First-principles data

Task: estimate the HSE06 on r2SCAN geometries result for an O atom (neighbours Ga at 1.85 Å (which has 4 O), Zn at 1.94 Å (4 O), In at 2.24 Å (5 O); 2.51 Å from the defect) at an O vacancy with one H 2.8 Å away (charge -1; as H on metal; the missing O was bonded to 4 In; the metals nearest to the vacant site are In at 1.7 Å, In at 2.0 Å, In at 2.2 Å, In at 2.4 Å and Ga at 3.4 Å) in amorphous In-Ga-Zn oxide (In:Ga:Zn = 3:2:1) (remark: such values missed their lab check; a learned potential made the glass; it may ionize in a larger cell; metals trap two of the electrons, and in HSE06 such forms are almost never as stable as charge +1).
Answer: oxygen-17 quadrupolar coupling C_Q 5.96 MHz and electric field gradient asymmetry parameter 0.56

Q: What does LAK on r2SCAN geometries give for an O atom (bonded to 3 In and 1 Ga; 3.07 Å from the defect) at interstitial H (charge -1; as H on metal; nearest metals Ga at 1.8 Å, In at 1.9 Å, Ga at 2.5 Å, Ga at 2.9 Å and Ga at 3.1 Å) in amorphous In-Ga mixed oxide with a molar In-to-Ga ratio of 2:1 (remark: such values missed their lab check; a learned potential made the glass; usually not the lowest form at this charge)?
A: The oxygen-17 quadrupolar coupling C_Q is 4.24 MHz.